DFT results

We ran MACE-MPA-0 (machine-learned potential) on Sc2LaAlO6 (R3) and found that its polycrystalline shear modulus in the Voigt-Reuss-Hill approximation is 61.21 GPa, its Young's modulus (Voigt–Reuss–Hill average) is 161.3 GPa, its single-crystal elastic constant C11 is 268.9 GPa, its single-crystal elastic constant C12 is 128.3 GPa, its single-crystal elastic constant C13 is 87.01 GPa and its single-crystal elastic constant C33 is 208.0 GPa.
When cubic Sr2ZrSnO6 (Fm-3m, no. 225) (with the lattice vectors of Ba2ZrSnO6) is calculated with DFT-PBEsol, the polycrystalline shear modulus in the Voigt-Reuss-Hill approximation is 83.36 GPa, the Young's modulus (Voigt–Reuss–Hill average) is 207.5 GPa, the single-crystal elastic constant C11 is 267.2 GPa, the single-crystal elastic constant C12 is 69.31 GPa and the single-crystal elastic constant C44 is 74.34 GPa.
When tetragonal Pb3MgO4 (P4/mmm, no. 123) is calculated with SevenNet-0 (machine-learned potential) (remark: doubtful: the cell is unstable against strain in DFT), the polycrystalline shear modulus in the Voigt-Reuss-Hill approximation is 12.84 GPa, the Young's modulus (Voigt–Reuss–Hill average) is 35.20 GPa, the single-crystal elastic constant C11 is 135.3 GPa, the single-crystal elastic constant C12 is 50.66 GPa, the single-crystal elastic constant C13 is 21.66 GPa and the single-crystal elastic constant C33 is 38.94 GPa.
We ran MACE-MPA-0 (machine-learned potential) on hexagonal Pd6GeSi2 (P-62m, no. 189) and found that its polycrystalline shear modulus in the Voigt-Reuss-Hill approximation is 42.68 GPa, its Young's modulus (Voigt–Reuss–Hill average) is 118.0 GPa, its single-crystal elastic constant C11 is 222.1 GPa, its single-crystal elastic constant C12 is 154.7 GPa, its single-crystal elastic constant C13 is 151.5 GPa and its single-crystal elastic constant C33 is 167.7 GPa.
When rock-salt LaAs is calculated with DFT-PBE, the polycrystalline shear modulus in the Voigt-Reuss-Hill approximation is 40.11 GPa, the Young's modulus (Voigt–Reuss–Hill average) is 99.59 GPa, the single-crystal elastic constant C11 is 147.7 GPa, the single-crystal elastic constant C12 is 22.46 GPa and the single-crystal elastic constant C44 is 29.53 GPa.
We ran SevenNet-0 (machine-learned potential) on orthorhombic Pd2SiGe (Pmc21, no. 26) and found that its polycrystalline shear modulus in the Voigt-Reuss-Hill approximation is 22.51 GPa and its Young's modulus (Voigt–Reuss–Hill average) is 63.63 GPa.
When Hg5S2Se3 (I-4m2) is calculated with Stillinger-Weber (force field), the polycrystalline shear modulus in the Voigt-Reuss-Hill approximation is 20.73 GPa, the Young's modulus (Voigt–Reuss–Hill average) is 55.53 GPa, the single-crystal elastic constant C11 is 88.06 GPa, the single-crystal elastic constant C12 is 37.84 GPa, the single-crystal elastic constant C13 is 47.28 GPa and the single-crystal elastic constant C33 is 78.17 GPa.
We ran PET-MAD-S 1.6 (machine-learned potential) on Pb9Si7 (Cm) and found that its polycrystalline shear modulus in the Voigt-Reuss-Hill approximation is 20.30 GPa, its Young's modulus (Voigt–Reuss–Hill average) is 53.09 GPa, its Voigt-Reuss-Hill Poisson ratio ν_VRH is 0.308, its polycrystalline longitudinal sound velocity is 3.275 km/s, its transverse acoustic velocity vT in polycrystalline form is 1.726 km/s and its Debye temperature ΘD from the average sound velocity is 182.1 K.
We ran PET-OMat-S (machine-learned potential) on tetragonal CoPtSi4 (P4/mmm, no. 123) and found that its polycrystalline shear modulus in the Voigt-Reuss-Hill approximation is 46.72 GPa, its Young's modulus (Voigt–Reuss–Hill average) is 127.0 GPa, its single-crystal elastic constant C11 is 234.9 GPa, its single-crystal elastic constant C12 is 82.63 GPa, its single-crystal elastic constant C13 is 129.8 GPa and its single-crystal elastic constant C33 is 203.6 GPa.
We ran PET-OMat-S (machine-learned potential) on TaNbRu5Ir (Pmm2) and found that its polycrystalline shear modulus in the Voigt-Reuss-Hill approximation is 126.8 GPa and its Young's modulus (Voigt–Reuss–Hill average) is 327.5 GPa.
Measurements on Ge (Fd-3m) find a shear modulus of 54.6 GPa, a Young's modulus of 136 GPa (diamond, isotropic polycrystal average), a C11 of 128.5 GPa (300 K), a C12 of 49.23 GPa, a C44 of 67.7 GPa (diamond structure, 298 K) and a Poisson's ratio of 0.27 (diamond, 300 K). When α-Ge is calculated with PET-OMAD-S (machine-learned potential), the polycrystalline shear modulus in the Voigt-Reuss-Hill approximation is 39.38 GPa, the Young's modulus (Voigt–Reuss–Hill average) is 98.09 GPa, the single-crystal elastic constant C11 is 101.9 GPa, the single-crystal elastic constant C12 is 45.32 GPa, the single-crystal elastic constant C44 is 49.13 GPa and the Voigt-Reuss-Hill Poisson ratio ν_VRH is 0.245.
When tetragonal IrCuAl4 (P4/mmm, no. 123) is calculated with PET-OMat-S (machine-learned potential), the polycrystalline shear modulus in the Voigt-Reuss-Hill approximation is 47.48 GPa, the Young's modulus (Voigt–Reuss–Hill average) is 125.2 GPa, the single-crystal elastic constant C11 is 192.5 GPa, the single-crystal elastic constant C12 is 33.68 GPa, the single-crystal elastic constant C13 is 94.95 GPa and the single-crystal elastic constant C33 is 239.9 GPa.
When Al (Fm-3m) is measured, the shear modulus is 26 GPa (bulk), the Young's modulus is 70.6 GPa (fcc, 293 K), the Poisson's ratio is 0.33 (cast), the longitudinal speed of sound is 6.42 km/s (approximate) and the transverse speed of sound is 3040 m/s (298 K, rolled). When fcc Al is calculated with SevenNet-0 (machine-learned potential), the polycrystalline shear modulus in the Voigt-Reuss-Hill approximation is 22.22 GPa, the Young's modulus (Voigt–Reuss–Hill average) is 61.05 GPa, the ΔE vs. HCP is -1.62 meV/atom, the Voigt-Reuss-Hill Poisson ratio ν_VRH is 0.374, the polycrystalline longitudinal sound velocity is 6.366 km/s and the transverse acoustic velocity vT in polycrystalline form is 2.857 km/s.
When cubic Mg3Hg (Pm-3m, no. 221) is calculated with PET-OMat-S (machine-learned potential), the polycrystalline shear modulus in the Voigt-Reuss-Hill approximation is 13.86 GPa, the Young's modulus (Voigt–Reuss–Hill average) is 37.46 GPa, the single-crystal elastic constant C11 is 50.33 GPa, the single-crystal elastic constant C12 is 37.95 GPa, the single-crystal elastic constant C44 is 23.56 GPa and the Voigt-Reuss-Hill Poisson ratio ν_VRH is 0.352.
When triclinic Zn4S2SeTe (P1, no. 1) (P1 chemical order, 58% hetero-pairs) is calculated with Stillinger-Weber (force field), the polycrystalline shear modulus in the Voigt-Reuss-Hill approximation is 35.18 GPa, the Young's modulus (Voigt–Reuss–Hill average) is 92.77 GPa, the max. Γ phonon freq. (computed cell) is 434.8 cm^-1 and the total-energy difference E − E(ordered Cm) is 5.291 meV/atom.
When hexagonal Pd6Ge2Si (P-6, no. 174) is calculated with PET-OMAD-S (machine-learned potential), the polycrystalline shear modulus in the Voigt-Reuss-Hill approximation is 45.32 GPa, the Young's modulus (Voigt–Reuss–Hill average) is 124.8 GPa, the single-crystal elastic constant C11 is 241.7 GPa, the single-crystal elastic constant C12 is 158.2 GPa, the single-crystal elastic constant C13 is 151.1 GPa and the single-crystal elastic constant C33 is 168.2 GPa.